formula; space group; system; method; remark; result
Ga1 Sb1 Sr1 (110) surface; Pnma; film thickness 8.3 Å; HSE06 hybrid DFT; -; density of states within about 0.2 eV of the Fermi level 0.130 states/eV per atom
Co8 Ta3 W1; P3m1; Nb dopant on a Ta site (next to 12 Co, 1 Ta and 3 W), 1 of 9 replaced; r2SCAN meta-GGA; -; "lattice constant a 4.691 Å; lattice constant c 7.669 Å; mean distance from the doped site to its 16 nearest neighbours 2.781 Å; change in volume per atom 0.054 %"
La6CO5; C2/m; neutral H interstitial, 36-atom cell; GGA-PBEsol; -; density of states within about 0.4 eV of the Fermi level 0.351 states/eV per atom
Au1 Mo1 V2; -; thin (100)-oriented layer, approximately 9 Å thick, indexed in the ordered unit cell, with Pt on the outermost Au sites; GGA-PBEsol; -; "density of states within about 0.2 eV of the Fermi level 0.931 states/eV per atom; spin polarisation near the Fermi level 13.89 %; largest spin moment on one atom 1.881 μB"
Ca1 Mg5 P4 (112̄0) surface; P3̄m1; film thickness 4.2 Å; r2SCAN meta-GGA; -; calculated smallest direct gap 1.807 eV
Ag2 Cs2 Hf1 Se4; C222; neutral Hf-site vacancy, pure-element reservoirs, 36-atom supercell; HSE06 hybrid DFT; doubtful: it includes the strain energy of another functional's geometry; formation energy 7.31 eV
Bi5 La3 Mg1; P6₃/mcm; -; DFT-LDA; -; density of states within about 0.4 eV of the Fermi level 0.561 states/eV per atom
As5 Ga2 In4 P1; Pm; neutral As-on-Ga antisite defect (site 1 of 2), 24-atom supercell; rev-vdW-DF2; -; calculated gap between filled and empty levels 0.000 eV
Ag3 Au2; C2/m; neutral interstitial B, silver-rich, 30 atoms/cell; r2SCAN meta-GGA; -; formation energy 2.08 eV
Au1 In1 O4 Ra2; P4/mmm; -; mBJ; -; "calculated widest gap near the Fermi level 2.618 eV; calculated gap between filled and empty levels 2.618 eV"
Ir6 Mg5 Ti1; -; thin (001)-oriented layer, ~13 Å thick ({110} of the parent cubic lattice); r2SCAN meta-GGA; -; work function 4.09 eV
chalcopyrite CdSiAs₂; -; Ge dopant on a Cd site, 1 of 10 replaced; HSE06 hybrid DFT; -; "lattice constant a 5.945 Å; lattice constant c 10.90 Å; mean distance from the doped site to its 4 nearest neighbours 2.682 Å; change in volume per atom 0.378 %"